amorphous In-Ga-Zn-O (In:Ga:Zn = 1:3:6), O atom (of a hydroxyl; neighbours Zn at 1.94 Å (which has 4 O), Zn at 1.99 Å (5 O), Zn at 2.07 Å (5 O); H at 0.991 Å; 0.99 Å from the defect) at interstitial H (charge +1; as a hydroxyl; nearest metals Zn at 2.3 Å, Zn at 2.4 Å, Zn at 2.5 Å, Ga at 2.8 Å and Zn at 2.8 Å), broadening = 1 eV, energy calibrated to expt. ZnO peak
functional: LAK with a full core hole on r2SCAN geometries
remark: such values missed their lab check; a learned potential made the glass
leading-edge position of the O K-edge XAS at σ_abs = 0.25 Mb: 533.99 eV
normalized first moment of the O K-edge XAS spectrum over 528–548 eV: 539.75 eV
position of the 1st of 3 absorption peaks at the O K edge: 537.0 eV
E_peak (O K-edge XAS, 2nd of 3 peaks): 539.4 eV
position of the 3rd of 3 oxygen K-edge X-ray absorption peaks: 541.3 eV

substitutional N on an O site near the amorphous HfO2/amorphous In2O3 interface, 2.3 Å deep in a-In2O3, measured from interface 1
functional: hybrid DFT (HSE06)
remark: one site in one model; a metastable level; the glass itself may hold the carrier; includes a wider rearrangement of the stack; this method missed its lab check
thermodynamic charge-state transition energy (+3/+2) measured from the valence band top of amorphous In2O3: 1.53 eV
thermodynamic charge-state transition energy (0/-1) measured from the valence band top of amorphous In2O3: 1.89 eV

a-Ga-Zn-O (cation ratio Ga:Zn = 1:5), O atom (bonded to 4 Zn at 1.94 to 2.03 Å), no defects, quench #4
functional: DFT (r2SCAN)
remark: such values missed their lab check; a learned potential made the glass
electric quadrupole coupling constant C_Q of the O-17 nucleus: -2.57 MHz
quadrupolar asymmetry parameter η_Q: 0.88

the reaction HCHO* → HCO* + H* on Ru(0001) precovered with 1.9 (Cp) per nm², 1.59 nm² cell
functional: RPBE//rev-vdW-DF2
remark: a reactant or product has no intact minimum; the clean surface's cell may differ in width
ΔE_a,app (covered − clean), with gas-phase reference states: 0.07 eV

clean (001) surface of tetragonal, β-Mo2N-structured W2N, ordered monolayer of the phosphonic acid C8H19O3P (R-PO(OH)2 → RPO3H* + ½ H2, R = octyl), Γ = 3.64 molecules nm⁻², 2/cell
functional: r2SCAN+rVV10 on rev-vdW-DF2 geometries
remark: not checked against measurements; the uncoated surface has a lower, rebuilt form
average reaction energy per adsorbate (uncoated surface and gas as reference, negative = favourable): -4.38 eV

Al(N(CH3)2)3* → Al(N(CH3)2)2* + N(CH3)2* on the Al/Ru-terminated RuAl(110) surface
functional: harmonic transition-state theory on rev-vdW-DF2
remark: this method missed its lab check on barriers
log10(k_f/s⁻¹) at 200 °C: 7.0
log10(k_f/s⁻¹) at 300 °C: 8.1
log10(k_f/s⁻¹) at 400 °C: 9.0
log10 of the reverse rate coefficient in s⁻¹ per surface site at 300 °C, for unit coverages of the reacting species: 9.7
log10 of the reactive uptake coefficient per gas-surface collision at T = 300 °C: 0.0

amorphous In-Ga-Zn-O (In:Ga:Zn = 2:1:3), O atom (bonded to 3 In and 1 Zn at 1.94 to 2.44 Å), no defects, quench #7
functional: DFT (r2SCAN)
remark: such values missed their lab check; a learned potential made the glass
electric quadrupole coupling constant C_Q of the O-17 nucleus: 4.22 MHz
quadrupolar asymmetry parameter η_Q: 0.41

a-In-Zn-O (cation ratio In:Zn = 5:1), O atom (bonded to 4 In; 2.76 Å from the defect) at interstitial H (charge -1; as H on metal; nearest metals Zn at 1.7 Å, In at 1.9 Å, In at 2.3 Å, In at 3.1 Å and In at 3.4 Å)
functional: LAK on r2SCAN geometries
remark: such values missed their lab check; a learned potential made the glass; usually not the lowest form at this charge
electric quadrupole coupling constant C_Q of the O-17 nucleus: -0.97 MHz

gaseous CuCp(SMe2), name: (cyclopentadienyl)(dimethyl sulfide)copper
functional: G0W0@ωB97X-D3(BJ)//ωB97X-D3(BJ)
remark: not checked against measurements
binding energy of the occupied level numbered 7 from the HOMO, degenerate sets counted once: 12.3 eV
binding energy of the occupied level numbered 8 from the HOMO, degenerate sets counted once: 12.9 eV
binding energy of the occupied level numbered 9 from the HOMO, degenerate sets counted once: 12.9 eV
binding energy of the occupied level numbered 10 from the HOMO, degenerate sets counted once: 13.6 eV
binding energy of the occupied level numbered 11 from the HOMO, degenerate sets counted once: 15.0 eV
binding energy of the occupied level numbered 12 from the HOMO, degenerate sets counted once: 15.4 eV

TaN in P-6m2, vanadium at an interstitial site
functional: PBEsol on r2SCAN geometries
remark: not checked against measurements
dissolution energy of V, referenced to bulk V: 9.43 eV

ligand-exchange equilibrium [TeO(OH)2(H2O)] + H2O2 ⇌ [Te(HO2)(OH)3] + H2O in water, ligand, in any protonation state: peroxide
functional: DLPNO-CCSD(T)/CBS//B3LYP-D4 plus ωB97M-V/SMD solvation with no outer waters
remark: not checked against measurements, and ωB97M-V/SMD's mean absolute error on binding constants is 9.3 log units
log K at 25 °C: -1.2

tetragonal PbTiO3, Pt substituting for Pb
functional: DD-RSH-CAM
remark: spin-orbit coupling matters here, and is left out; less sure for a partly filled d or f shell; a charge may not be stable
(4+/+) transition level above the valence band: 0.28 eV
(4+/+) transition level below the conduction band: 3.58 eV

nitrided SiO2 on Si0.75Ge0.25(110) with the in-plane lattice constant of Si, Si dangling bond (backed by three O) (charge 0; spin moment 1 μB; 6.1 Å into the amorphous SiO2 from the interface; nearest its centre are Si at 0.0 Å, O at 1.6 Å and O at 1.6 Å) in a stack
functional: PBEsol on HSE06 geometries
remark: atoms' shifts narrowly missed their lab check; one small model of the interface
defect-induced initial-state ΔE_B(Si 2p) for one atom at a distance of 0.0 Å from the defect center: 0.26 eV
average initial-state O 1s BE shift due to the defect for 3 atoms 1.6 Å from its center: 0.11 eV
defect-induced initial-state ΔE_B(Si 2p) for one atom at a distance of 3.0 Å from the defect center: 0.03 eV
average initial-state Si 2p BE shift due to the defect for 2 atoms 3.1 Å from its center: 0.02 eV
defect-induced initial-state ΔE_B(O 1s) for one atom at a distance of 3.2 Å from the defect center: 0.02 eV
average initial-state O 1s BE shift due to the defect for 2 atoms 3.5 Å from its center: 0.01 eV

shorted capacitor of wurtzite Al0.67Sc0.33N (0001) on Ti-ended TiN(111) and under W(110), 8 cation planes thick, ordered alloy with zigzag chains of the rarer cation, rock-salt TiN and bcc W strained to fit the film, abrupt single-domain model, polarized toward the top interface
functional: r2SCAN+rVV10
remark: not checked against measurements; the bottom electrode is strained by up to 5.6%
zero-field out-of-plane polarisation of the structure at the film centre, referenced to the layered hexagonal structure: 111.4 μC/cm²
D (mid-film): 113.8 μC/cm²
out-of-plane strain ε_33 at the film's midplane (reference: bulk at the same in-plane lattice): 0.7 %

amorphous In-Ga-Zn oxide (In:Ga:Zn = 1:1:2), O atom (bonded to 1 In, 1 Ga and 1 Zn; 2.82 Å from the defect) at an O vacancy holding one H (charge +1; as H on metal; the missing O was bonded to 1 Ga and 3 Zn; nearest metals Zn at 1.8 Å, Zn at 1.8 Å, Zn at 2.2 Å, Ga at 2.7 Å and Zn at 3.3 Å)
functional: HSE06 on r2SCAN geometries
remark: such values missed their lab check; a learned potential made the glass
electric quadrupole coupling constant C_Q of the O-17 nucleus: 4.00 MHz

wurtzite AlN, defect pair of Ge substituting for Al and an Al vacancy, +1 charge state, S = 3/2, symmetry close to Cs
functional: PBEsol on HSE06 geometries
total aluminum spin population: 0.06 electrons
total germanium spin population: 0.00 electrons
total nitrogen spin population: 2.94 electrons

Hf_Ga-substituted α-Ga2O3 (R-3c) at an Hf fraction of 1.56% on the Ga site, 6.5×10²⁰ cm⁻³, periodic neutral impurities, r2SCAN lattice of the undoped host, spin-orbit coupling neglected
functional: DFT (r2SCAN)
remark: not checked against measurements
E_F relative to the CB edge: 0.871 eV

clean InN(11-20), reaction N2H4(g) → NH2* + NH2* (dissociative adsorption; NH2 goes to the N atom and NH2 to the In atom) at two bonded surface atoms (bare In and bare N), 1.40 nm² cell
functional: transition-state theory on RPBE//r2SCAN+rVV10
remark: r2SCAN+rVV10 missed its lab check on barriers; a higher saddle may lie on the way
log10 r (r in s⁻¹ per free site), from the gas phase at 1 Torr and 550 °C: -10.3
log10 r (r in s⁻¹ per free site), from the gas phase at 1 Torr and 700 °C: -8.4
base-10 logarithm of the rate constant (s⁻¹) at 400 °C, with the adsorbed state as the initial state: -8.3
base-10 logarithm of the rate constant (s⁻¹) at 550 °C, with the adsorbed state as the initial state: -4.2
base-10 logarithm of the rate constant (s⁻¹) at 700 °C, with the adsorbed state as the initial state: -1.3

B4 ZnO, Ni substituting for Zn, charge 0, spin 1, about Cs symmetry, nucleus: O with 3 Zn at 1.96 to 1.97 Å and 1 Ni at 1.99 Å, 1.99 Å from the atom with the most spin
functional: r2SCAN on HSE06 geometries
¹⁷O quadrupole coupling constant: 1.26 MHz
integrated spin magnetization in the atom's Voronoi volume: 0.042 electrons

ligand exchange Rh(acac)(COD) + SiH2I2 → Rh(COD)I + SiH2IOC(CH3)(CHC(CH3)(O)) in the gas phase, acac: acetylacetonate, cod: 1,5-cyclooctadiene
functional: PW6B95-D3(BJ)//ωB97X-D3(BJ)
remark: not checked against measurements
singlet TS enthalpy relative to isolated reactants (T = 298 K): 33.6 kJ mol⁻¹

H_i in a-In-Si-O (In:Si = 5:1), 155-atom model no. 4, E_F = E_CBM, chemical potential from ½H2
functional: HISS
remark: a learned potential made the glass; not checked against measurements; includes a lasting rearrangement of the glass
formation energy E_f at the most favorable site for OH with two neighboring trapped electrons at charge -1: -0.21 eV

uncharged aqueous species [ReO2(C6H6O7)(OH)(H2O)], distorted octahedral, singlet, ligand bound by 1 alcohol O and 1 carboxyl O, protonated at carboxyl O ×2; ligand, in any protonation state: citrate
functional: B3LYP-D4/C-PCM with no outer waters
Re–O bond length to the ligand's alcohol group: 1.913 Å
r(Re–O_carboxyl): 2.097 Å
r_min(Re–O_oxo): 1.697 Å
longest bond from Re to an oxo ligand: 1.707 Å
Re–OH distance: 1.888 Å
Re–OH2 bond length: 2.287 Å

gaseous Mo(C2H4)(CO)4, name: tetracarbonyl(ethylene)molybdenum
functional: binary-encounter-Bethe (BEB) theory on G0W0 levels//ωB97X-D3(BJ)
remark: not checked against measurements
Maxwellian EII rate coefficient at kT_e = 2 eV: 1.1e-15 m³/s
Maxwellian EII rate coefficient at kT_e = 3 eV: 6.6e-15 m³/s
Maxwellian EII rate coefficient at kT_e = 5 eV: 3.5e-14 m³/s
Maxwellian EII rate coefficient at kT_e = 10 eV: 1.7e-13 m³/s

hydroxylated m-HfO2(-111) with terminal and bridging OH coverages of 2.3 and 2.3 nm⁻², C atom (in C12H30HfN3; bonded to 2 H, N, C and Hf) of the adsorbed product of the step O-H* + Hf(NEt2)4 → O-Hf(NEt2)3* + HNEt2, at a coverage of 0.76/nm²
functional: PBEsol ΔSCF on r2SCAN+rVV10 geometries
remark: not checked against measurements; the product may have lower forms
core-level C 1s binding-energy shift (relative to C bonded to 2 H, N and C in gaseous Hf(NEt2)4, a mean over 8 such atoms): -0.03 eV